First-principles data

| Crystal | Symmetry | Functional | Centre of the filled Cu d states [eV] |
|---|---|---|---|
| Pd4Pt3Cu4 | C2/m, #12 | r2SCAN meta-GGA | -2.21 |